Calculated properties

rev-vdW-DF2 run on reaction Ir(EtCp)(chd)* → Ir(chd)* + (EtCp)* on Ir(111) precovered with 5.6 CO per nm², 1.61 nm² cell, chd: 1,3-cyclohexadiene (remark: this method missed its lab check on clean surfaces' barriers; any barrier to entering the layer is left out; DFT didn't follow the whole path; the saddle is mainly another motion than the bond's breaking) finished: ETS − E(gas-phase reactant) = -0.65 eV
r²SCAN+rVV10//rev-vdW-DF2 run on reaction SiH3Cl* → SiH2Cl* + H* on Si-terminated PtSi(011) (axes b < a < c) precovered with 17.7 Pt per nm², slab area 1.58 × 10⁻¹⁴ cm² per cell (remark: the same calculation in rev-vdW-DF2 missed its lab check on clean surfaces' barriers; the path may rise further; only an estimate, as no saddle converged; further bonds break past the saddle; the top lies below the separated reactants or products) finished: ETS − E(gas-phase reactant) = -0.77 eV
r²SCAN+rVV10//rev-vdW-DF2 run on reaction Ru(dmpd)2* → Ru(dmpd)* + dmpd* on Ru(0001) precovered with 1.3 dmpd per nm², 1.59 nm² cell, dmpd: 2,4-dimethylpentadienyl (remark: the same calculation in rev-vdW-DF2 missed its lab check on clean surfaces' barriers; any barrier to entering the layer is left out; the saddle is mainly another motion than the bond's breaking) finished: ETS − E(gas-phase reactant) = -0.20 eV
r²SCAN+rVV10//rev-vdW-DF2 run on the reaction Rh(CH2CHCH2)3* → Rh(CH2CHCH2)2(CH2CHCH)* + H* on Rh(111) precovered with 10.2 O per nm², 1.57 nm² cell (remark: the same calculation in rev-vdW-DF2 missed its lab check on clean surfaces' barriers; any barrier to entering the layer is left out; the slab's lower magnetic state isn't used) finished: ETS − E(gas-phase reactant) = -1.20 eV
optB88-vdW//rev-vdW-DF2 run on elementary step MoO2I2* → MoOI2* + O* on O-covered Mo(321) with 10.8 preadsorbed O atoms per nm², slab area 1.11 × 10⁻¹⁴ cm² per cell (remark: the same calculation in rev-vdW-DF2 missed its lab check on clean surfaces' barriers; the barrier may be far too high, as the path may not begin at the reactant's lowest pose; the saddle has no imaginary mode on a rigid slab; the layer rearranges into a higher form than its reference, and a lower one may exist) finished: ETS − E(gas-phase reactant) = -2.54 eV, change in transition-state energy from the clean surface, with both energies relative to the gas = 4.20 eV
RPBE//rev-vdW-DF2 run on elementary step SiHCl3* → SiCl3* + H* on the Si termination of tetragonal MoSi2(112) at 16.9 nm⁻² F precoverage, slab area 1.24 × 10⁻¹⁴ cm² per cell (remark: the layer has a lower arrangement that the search missed; the surface itself rearranges; the layer rearranges into a higher form than its reference, and a lower one may exist; may include a further rebuilding of the surface; further bonds break past the saddle) finished: ETS − E(gas-phase reactant) = 4.36 eV, change in transition-state energy from the clean surface, with both energies relative to the gas = 3.46 eV
rev-vdW-DF2 run on Ni(CH2CHCH2)2* dissociation to Ni(CH2CHCH2)* and CH2CHCH2* on the Si-terminated NiSi2(111) surface at a precoverage of 7.8 H nm⁻², slab area 1.15 × 10⁻¹⁴ cm² per cell (remark: this method missed its lab check on clean surfaces' barriers) finished: ETS − E(gas-phase reactant) = -1.24 eV, change in transition-state energy from the clean surface, with both energies relative to the gas = 1.49 eV
rev-vdW-DF2 run on transfer of one chlorine atom from RhCl(CO)2* to the surface, leaving Rh(CO)2*, on Al/Rh-terminated RhAl(110) with Rh preadsorbed at an areal density of 15.8 nm⁻², slab area 1.01 × 10⁻¹⁴ cm² per cell (remark: this method missed its lab check on clean surfaces' barriers) finished: ETS − E(gas-phase reactant) = -3.98 eV
optB88-vdW//rev-vdW-DF2 run on dissociation of adsorbed H2 into 2 adsorbed H on Al-terminated Al3Ta(110) precovered with C at 10.0 atoms/nm², slab area 1.4 × 10⁻¹⁴ cm² per cell (remark: the same calculation in rev-vdW-DF2 missed its lab check on clean surfaces' barriers; the surface itself rearranges; counts from the reactant's rearranged layer; may include a further rebuilding of the surface; a lower path may have been missed) finished: ETS − E(gas-phase reactant) = 0.36 eV
rev-vdW-DF2 run on CuI* → Cu* + I* step on aluminum-terminated θ-CuAl2(001) carrying an extra 15.7 adsorbed Al per nm², slab area 1.46 × 10⁻¹⁴ cm² per cell (remark: this method missed its lab check on clean surfaces' barriers; the surface itself rearranges) finished: ETS − E(gas-phase reactant) = -3.41 eV, change in transition-state energy from the clean surface, with both energies relative to the gas = -0.53 eV
RPBE//rev-vdW-DF2 run on SiHCl2–H bond-breaking step SiH2Cl2* → SiHCl2* + H* on Si-terminated t-WSi2(112) with 4.8 CH3 nm⁻² preadsorbed, slab area 1.24 × 10⁻¹⁴ cm² per cell (remark: the surface itself rearranges; the saddle is mainly another motion than the bond's breaking) finished: ETS − E(gas-phase reactant) = 2.01 eV, change in transition-state energy from the clean surface, with both energies relative to the gas = 1.52 eV